Computed values

crystal; space group; case; theory; remark; result
first transition state in the aqueous cleavage of the Si-H bond of Si(GeH3)(SiH3)2-H (a cluster model of SiGe) by water; -; "3 further explicit waters, in pure water, associative path; at this point: Si-O forms and 2 H transfers"; ωB97M-V/SMD//B3LYP-D4; -; "WBI(Si–H_leaving) 0.90; IAO net charge q(Si) of the central atom 0.46 e; intrinsic atomic orbital (IAO) charge of the departing hydrogen -0.14 e; Si-O WBO (bond being formed) 0.44"
amorphous multicomponent oxide with In, Ga and Zn cations in a mole ratio of 2:1:3; -; "O atom (neighbours Ga at 1.90 Å (which has 4 O), Zn at 2.00 Å (4 O), Zn at 2.10 Å (4 O), In at 2.20 Å (3 O); 3.19 Å from the defect) at an O vacancy (charge +1; the missing O was bonded to 2 In and 2 Zn; nearest metals In at 1.9 Å, Zn at 2.1 Å, In at 2.4 Å, Zn at 2.5 Å and Zn at 3.5 Å)"; r2SCAN meta-GGA; "a learned potential made the glass; this form is never the stable one in HSE06"; "site-projected s spin magnetisation (PAW sphere) 0.005 electrons; p contribution to the atom's net spin in its projector augmented-wave (PAW) sphere 0.048 electrons"
NiTaAs; Pnma, no. 62; r2SCAN cell and atomic positions, with c > a > b; r2SCAN meta-GGA; -; mean Fermi velocity v_F 5.04 ×10⁵ m/s
HfCl4 adsorbed on bare Si(111), with adatoms and rest atoms (2×2); -; coverage 0.65 per nm², reacted: split into HfCl3 (on Si) and Cl (on Si), 1 Hf-Cl bond opened; RPBE-D3//r2SCAN+rVV10; "the same calculation in r2SCAN+rVV10 missed its lab check; other products may be lower"; reactive adsorption energy relative to the gas-phase molecule (negative = exothermic) -1.36 eV
Hf₀.₅Zr₀.₅O₂:Si (polar orthorhombic, Pca2_1) with Si on 3.12% of cation sites and 1.56% of O sites vacant, the vacancies uncompensated; -; fully relaxed Zr₁₆Hf₁₅SiO₆₃ supercell, one special quasi-random structure; r2SCAN+rVV10; -; "cell volume divided by the number of cation sites 33.51 Å^3; mean polar displacement of the anions from their fluorite sites 0.268 Å"
monoclinic ZrO₂; -; Cl_O-Fᵢ complex, q = +2, 3-fold coordinated O site, host O–Zr bond lengths 2.05–2.16 Å; r2SCAN meta-GGA; such values missed their lab check; "O 1s binding energy shift relative to defect-free bulk in the initial-state approximation (single atom 2.2 Å from the defect centre) 1.22 eV; O 1s binding energy shift relative to defect-free bulk in the initial-state approximation (single atom 2.5 Å from the defect centre) 2.23 eV; O 1s binding energy shift relative to defect-free bulk in the initial-state approximation (single atom 2.6 Å from the defect centre) 0.39 eV; O 1s binding energy shift relative to defect-free bulk in the initial-state approximation (single atom 2.7 Å from the defect centre) 0.59 eV; O 1s binding energy shift relative to defect-free bulk in the initial-state approximation (single atom 2.8 Å from the defect centre) 0.57 eV; O 1s binding energy shift relative to defect-free bulk in the initial-state approximation (single atom 3.0 Å from the defect centre) 0.28 eV"
single N-for-O substitution in an amorphous oxide with cation composition In:Ga:Zn = 1:1:4; -; O site originally coordinated by four Zn atoms at 1.94, 1.99, 2.01 and 2.02 Å; HSE06 (relaxed in HSE06); "a learned potential made the glass; not checked against measurements, and a related check on crystals missed; the RPA puts such levels lower in energy; one site in one model; may include the glass's own relaxation; includes a lasting rearrangement of the glass"; E_c − ε(−1/+1) 0.75 eV
an isolated pair of neutral Y and Nb atoms; -; lowest electronic state found, spin-unrestricted; scalar-relativistic CCSD(T); "less sure, as one determinant describes the pair poorly; unlike r2SCAN's"; N↑ − N↓ at 1.8 Å separation 2
coherently strained Ti on Nb(100); -; -; DFT (PBEsol); the same calculation in r2SCAN+rVV10 missed its lab check on wetting; "wetting energy per atom for monolayer 1 (relative to unstrained bulk metal, negative if wetting is favorable) -0.53 eV; incremental formation energy per atom of layer 2 vs. unstrained bulk metal 0.19 eV; incremental formation energy per atom of layer 3 vs. unstrained bulk metal 0.08 eV; energy per unit area to cover the bare substrate with one monolayer taken from the bulk metal -0.80 J/m^2; E_b per atom at 1 ML vs. free atoms (positive = bound) 6.36 eV; burial energy per atom of the first monolayer, below the substrate's top layer 0.63 eV"
short-circuited Pd(111)/wurtzite Al₀.₆₇Sc₀.₃₃N(0001)/Pd(111) capacitor; -; 8 cation layers, ordered zigzag chains of the minority cation, mismatch taken up by straining the fcc Pd, abrupt interfaces, no domain walls; PBEsol on r2SCAN+rVV10 geometries; "the same calculation in r2SCAN+rVV10 missed its lab check; includes any change in the interface's bonding"; Φ_n(P away from electrode) − Φ_n(P toward electrode) 0.24 eV
polar orthorhombic (Pca21) Hf0.5Zr0.5O2 with Y on 3.12% of the cation sites, Gd on 3.12% of the cation sites and compensating vacancies on 1.56% of the O sites; -; stress-free, one quasi-random Hf15Zr15YGdO63 cell; r2SCAN meta-GGA; not checked against measurements; "unit-cell dimension a 5.281 Å; b-axis length 5.068 Å; c 5.107 Å"
non-crystalline HfOF₂; -; reaction HfCl* + F* + SiCl4(g) → HfCl2* + SiFCl3(g) at a top Hf atom (originally bonded to 6 F), surface area of 1.39 nm² per cell; r2SCAN+rVV10; "not checked against measurements; one site of one small amorphous model"; energy of reaction for ligand uptake -0.43 eV
Al(N(CH3)2)2(dmap) adsorbed on Al/Ni-terminated NiAl(110); -; dmap: 1-dimethylamino-2-propoxide; optB88-vdW//rev-vdW-DF2; the same calculation in rev-vdW-DF2 missed its lab check; "adsorption energy ΔE_ads (exothermic negative) -2.67 eV; E_form (ref. Al(s), CH₄(g), H₂O(g), NH₃(g), H₂(g)) 3.22 eV"
amorphous In2O3; -; "O atom (bonded to 3 In; 3.00 Å from the defect) at an O vacancy holding one H (charge +1; as H on metal; the missing O was bonded to 3 In; nearest metals In at 2.0 Å, In at 2.2 Å, In at 2.5 Å, In at 3.2 Å and In at 3.7 Å)"; LAK on r2SCAN geometries; "such values missed their lab check; a learned potential made the glass"; ¹⁷O quadrupolar coupling constant C_Q 4.50 MHz
amorphous multicomponent oxide with In, Ga and Zn cations in a mole ratio of 4:2:3; -; "O atom (bonded to 1 In and 2 Ga; 3.37 Å from the defect) at an O vacancy (charge 0; the missing O was bonded to 2 In and 2 Ga; nearest metals Ga at 1.5 Å, Ga at 1.9 Å, In at 2.4 Å, In at 2.5 Å and Zn at 3.5 Å)"; LAK on r2SCAN geometries; "such values missed their lab check; a learned potential made the glass; it may ionize in a larger cell"; ¹⁷O quadrupolar coupling constant C_Q -4.32 MHz
α-Al₂O₃(0001) hydroxylated to 15.3 bridge-bonded OH per nm²; -; ordered monolayer of the aminosilane C22H49NSi (O-H* + R-SiMe2(NMe2) → O-SiMe2R* + HNMe2, R = octadecyl), 2-molecule cell, 2.04 molecules/nm²; r2SCAN+rVV10 on rev-vdW-DF2 geometries; not checked against measurements; SAM formation energy per molecule vs the unfunctionalized surface and gas-phase precursor (negative if exothermic) -1.55 eV